otherwise H-passivated Si(001)-(2×1) surface, band of the Ge-Si stretch of SiH3 bonded to Ge (one mode per cell) at the reacting site after the step SiH3CH3(g) → SiH3* + CH3* (at neighbouring atoms of two dimers in one row (bare Ge and bare Ge)), 2.4 nm² cell / GGA-PBEsol (remark: not checked against measurements; the product may have lower forms; rough, from few k-points) / infrared intensity (per cell, summed over both in-plane directions) 0.4 km/mol